Computed values

| Crystal | Space group | Case | observed | Theory | E$_{vac}$ − E$_{F}$ [eV] |
|---|---|---|---|---|---|
| Pd$_{5}$Tl$_{3}$ | Pbcm, No. 57 | (120) slab | - | r2SCAN meta-GGA | 4.3 |
| Zr2Sn | Pnma | (101) surface | - | r2SCAN meta-GGA | 3.9 |
| Ho2Pt | Pnma | (001) surface | - | DFT (PBEsol) | 3.0 |
| Ba2CaCu2Si2 | Immm | (001) surface | - | r2SCAN+rVV10 | 2.0 |
| C40 tantalum disilicide | P6$_{4}$22, No. 181 | (11$\bar{2}$2) slab | TaSi2 (P6222): work function 4.71 eV (298 K) | r2SCAN meta-GGA | 4.6 |
| Ta$_{3}$Re$_{4}$Al | I4/mmm, No. 139 | (105) slab | - | DFT (PBEsol) | 4.1 |
| YZrRe$_{3}$Os | P6$_{3}$mc, No. 186 | (11$\bar{2}$0) slab | - | r2SCAN meta-GGA | 4.0 |
| Cs$_{2}$AgCrTe$_{4}$ | Fddd, No. 70 | (001) slab | - | r2SCAN+rVV10 | 3.9 |